## ZrCl4 on Si(111) terminated by one H atom per surface Si atom, coverage 0.87 per nm², intact
rev-vdW-DF2//r2SCAN+rVV10 results
remark: not checked against measurements
E_ads (negative for stable adsorption): -0.36 eV

## ethanethiol inhibitor adsorbed on uncovered W(110), coverage 0.88 per nm², intact
r2SCAN+rVV10 results
remark: this method missed its lab check; at best metastable, as a reacted form is lower in r2SCAN+rVV10
E_ads (negative for stable adsorption): -2.02 eV